Calculated properties

[SevenNet-0 (machine-learned potential)] LaCo2B2 in I4/mmm, No. 139, (001) in-plane biaxial strain of -0.8%: energy relative to the unstrained cell = 1.397 meV/atom, mean in-plane stress, positive in tension = -2.167 GPa
[r2SCAN] Y4Ti3SnO14 in R-3m, +3% shear strain between [1-100] and [11-20] (remark: doubtful): hole mass (harmonic mean over directions) = 0.836 m_e
[MACE-MPA-0 (machine-learned potential)] BiAlSe3 in R3c, No. 161: volume = 25.7 Å³ per atom
[PBE] Ag2Cu3NiSn2 in Pm, No. 6, (100) in-plane biaxial strain of -3% (remark: doubtful): energy relative to the unstrained cell = 8.902 meV/atom